[mBEEF] TiVSi4 in C2/m, monoclinic, neutral point defect Vac_V, simulation box of 36 atoms: DOS within ~0.4 eV of EF = 0.346 states/eV per atom
[PBEsol+DMFT] Co8Cu(001) surface in I4/mmm, tetragonal, film 3.5 angstroms in thickness: largest local d moment surviving at long times in the paramagnet = 1.496 μB, maximum equal-time d-shell moment = 1.825 μB, quasiparticle mass enhancement = 5.878
[PET-MAD-S 1.6 (machine-learned potential)] ScAgCuIn in F-43m, (110) surface, 11.5 Å film: surface formation energy = 1.22 J/m2
[HSE06] CdSn4Se5(100) surface in I4/mmm, tetragonal, film 8.4 angstroms in thickness (remark: doubtful: this k-mesh is coarse for a metal): E_vac − E_CBM = 3.74 eV
[r²SCAN] Fe2Pt5Pd5 in C2/m, monoclinic, neutral point defect Fe_Pt (next to 2 Fe, 7 Pd and 3 Pt), 36-atom supercell, referenced to the pure elements: E_form = -0.21 eV
[PBEsol] W4Ag in I4/m, tetragonal, point defect Pd_Ag, 1 in every 5 substituted: DOS within ~0.4 eV of EF = 0.803 states/eV per atom
[r²SCAN] CsSnSbBr6(11-20) surface in P312, trigonal, film 7.4 angstroms in thickness: E_vac − E_CBM = 3.53 eV
[PBEsol] MgY2Sc in P4/mmm, (110) surface, 5.0 Å film: DOS within ~0.2 eV of EF = 2.161 states/eV per atom
[HSE06] Pb3CdS4 in Imm2: lattice parameter a = 4.035 Å, b-axis length = 8.298 Å, c = 12.48 Å, ρ = 6.850 g cm⁻³, average nearest-neighbor distance = 2.680 Å, min. internuclear distance = 2.590 Å
[PBEsol] tetragonal Pt3Al in P4/mbm, tetragonal, point defect Rh_Al, 1 in every 8 substituted: energy of substitution = 3.80 eV
[LDA] Hf3ZrCN2(11-20) surface in R3m, rhombohedral, film 4.8 angstroms in thickness (remark: doubtful: it includes the strain energy of another functional's geometry): surface formation energy = 3.04 J/m2
[PBEsol] Y4Al5Zn in Amm2, orthorhombic: DOS within ~0.4 eV of EF = 0.695 states/eV per atom, alloy formation enthalpy from the Cmcm parent compounds Y2Al3 and Y2Zn3 = -4.384 meV/atom
[HISS] WRuNi2 in P4/mmm, neutral W vacancy, 32-atom cell: DOS within ~0.4 eV of EF = 0.433 states/eV per atom
[HSE06] Sc6Cu2O in P2_1/c, monoclinic, neutral point defect H_i, 36-atom supercell, referenced to the pure elements (remark: doubtful: it includes the strain energy of another functional's geometry): E_form = -0.45 eV
[r2SCAN+D3(BJ)+SOC] Y5Ag(110) surface in P4/mmm, tetragonal, film 5.0 angstroms in thickness: DOS within ~0.2 eV of EF = 2.023 states/eV per atom
[HSE06] TaNb2Mo3 in Amm2, orthorhombic (remark: doubtful: it includes the strain energy of another functional's geometry): enthalpy of formation = -0.10 eV/atom
[PBEsol] tantalum carbosulfide, freestanding sheet: WF = 5.36 eV
[MACE-MPA-0 (machine-learned potential)] AuAgCuIn3(110) surface in C2/m, monoclinic, film 4.7 angstroms in thickness: surface formation energy = 0.45 J/m2
[HISS] CuBiO3(100) surface in Pnma, orthorhombic, film 6.6 angstroms in thickness (remark: doubtful): E_vac − E_CBM = 5.82 eV
[HSE06] K2PtTe2 in C2/m, monoclinic, point defect P_Te, 1 in every 14 substituted (remark: doubtful: it includes the strain energy of another functional's geometry): energy of substitution = 1.45 eV
[HSEsol] CaCu2Ge in P63/mmc, (10-10) surface, 7.1 Å film (remark: doubtful): DOS within ~0.2 eV of EF = 0.161 states/eV per atom
[HISS] Zr4NiCu in I422, (100) surface, 13.1 Å film: WF = 3.10 eV
[HSE06] In7AlP8 in Fmm2, orthorhombic, point defect Te_P (site 4 of 4), Te doping level: 6.25%: calculated width of the largest electronic gap close to EF = 1.453 eV, calculated E_LUMO − E_HOMO = 0.000 eV
[r²SCAN] antifluorite dimagnesium germanide(111) surface in Fm-3m, cubic, film 7.4 angstroms in thickness: average nearest-neighbor distance = 2.714 Å, distance between the top and bottom atomic planes of the slab = 5.134 Å, min. internuclear distance = 2.677 Å